Simulation summary

CaZrGeO5 [C2/c, No. 15], under biaxial strain of -0.8% in the (001) plane
functional: DFT (r2SCAN)
lattice parameter a: 6.787 Å
length of lattice vector b: 9.075 Å
cell parameter along the c axis: 7.470 Å
volumetric mass density: 4.441 g/cm^3
mean nearest-neighbour (NN) spacing: 1.880 Å
d_min(Ge–first shell): 1.751 Å

LiO8 [C2, No. 5]
functional: DFT (r2SCAN)
lattice parameter a: 7.728 Å
length of lattice vector b: 6.009 Å
cell parameter along the c axis: 4.966 Å
volumetric mass density: 2.453 g/cm^3
β (conventional cell): 127.6 °